Calculated properties

Formula & Space group & Case & Theory & Remark & Result \\
\hline
NbW$_2$MoS$_8$ & P3m1 & at 4 GPa & rev-vdW-DF2 & doubtful & density of states N(E) averaged over approximately E$_F$ ± 0.4 eV 0.188 states/eV per atom \\
Zr$_3$CN$_2$ & C2/m & - & optB88-vdW & - & density of states N(E) averaged over approximately E$_F$ ± 0.4 eV 0.280 states/eV per atom; total energy with respect to the C2/m configuration with 50% unlike-atom pairs -2.785 meV atom⁻¹ \\
RuCo2NiSi8 & R3m & -1% uniaxial strain along [1-100] & PBE & - & density of states N(E) averaged over approximately E$_F$ ± 0.4 eV 0.327 states/eV per atom; ΔE vs. the undeformed cell 0.560 meV atom⁻¹; uniaxial stress σ (positive in tension) -1.321 GPa \\
ferrous chloride (FeCl$_2$) & C2/m & on the lattice of MnCl2 & PBE+D2 & doubtful & density of states N(E) averaged over approximately E$_F$ ± 0.4 eV 0.954 states/eV per atom \\
NbSi5C6 & P3m1 & - & GFN1-xTB (tight binding) & - & density of states N(E) averaged over approximately E$_F$ ± 0.4 eV 0.289 states/eV per atom; isotropic shear modulus μ (Hill approximation) 101.0 GPa; modulus of elasticity (Hill average) 255.7 GPa; c$_{11}$ 349.9 GPa; c$_{12}$ 120.6 GPa; c$_{13}$ 81.85 GPa \\
ordered Bi$_2$Se$_{0.75}$Te$_{0.25}$ & P3m1 & - & PBE & - & density of states N(E) averaged over approximately E$_F$ ± 0.4 eV 0.492 states/eV per atom \\
Fe$_9$Pt$_2$Pd & P4/mmm & - & LDA & - & density of states N(E) averaged over approximately E$_F$ ± 0.4 eV 1.301 states/eV per atom; spin polarisation of the electronic states near the Fermi level -33.32 %; maximum local spin moment 2.657 μ_B \\
Mn$_3$CoCu$_2$Al$_6$ & P2/m & at 4.5 GPa & PBE & - & density of states N(E) averaged over approximately E$_F$ ± 0.4 eV 0.483 states/eV per atom; spin polarisation of the electronic states near the Fermi level -20.62 %; maximum local spin moment 2.136 μ_B \\
Fe$_4$C & Pm-3m & spins ferromagnetic & rSCAN & - & density of states N(E) averaged over approximately E$_F$ ± 0.4 eV 0.786 states/eV per atom; spin polarisation of the electronic states near the Fermi level -37.02 %; maximum local spin moment 3.114 μ_B \\
LaYCo4Au4As4 & Pm & -1% uniaxial strain along [100] & PBEsol & - & density of states N(E) averaged over approximately E$_F$ ± 0.4 eV 0.767 states/eV per atom; spin polarisation of the electronic states near the Fermi level -13.52 %; maximum local spin moment 0.439 μ_B; ΔE vs. the undeformed cell 0.554 meV atom⁻¹; uniaxial stress σ (positive in tension) -1.073 GPa \\
Nb$_5$MoC$_3$B$_3$ & P3m1 & - & r2SCAN & - & density of states N(E) averaged over approximately E$_F$ ± 0.4 eV 0.421 states/eV per atom \\
HfZrTi$_2$Se$_8$ & Pmm2 & - & r2SCAN & doubtful: the average over energy may be far from the value at the Fermi level itself, and can even change the other way & density of states N(E) averaged over approximately E$_F$ ± 0.4 eV 0.245 states/eV per atom \\
Ta$_2$Al$_3$C$_4$ & P6$_3$/mmc & +2% uniaxial strain along [1-100] & r2SCAN & - & density of states N(E) averaged over approximately E$_F$ ± 0.4 eV 0.132 states/eV per atom; ΔE vs. the undeformed cell 5.186 meV atom⁻¹; uniaxial stress σ (positive in tension) 7.205 GPa \\
Ag$_5$In$_3$Sb$_4$ & Pmm2 & +1.8% shear strain between [001] and [010] & PBEsol & doubtful & density of states N(E) averaged over approximately E$_F$ ± 0.4 eV 0.379 states/eV per atom \\
B$_2$NAs & Pm & +3% shear strain between [001] and [010] & r2SCAN & - & density of states N(E) averaged over approximately E$_F$ ± 0.4 eV 0.111 states/eV per atom; ΔE vs. the undeformed cell 4.383 meV atom⁻¹; shear stress σ$_s$ 4.600 GPa \\
Hf$_2$Al$_3$C$_4$ & P6$_3$/mmc & - & LAK & - & density of states N(E) averaged over approximately E$_F$ ± 0.4 eV 0.091 states/eV per atom \\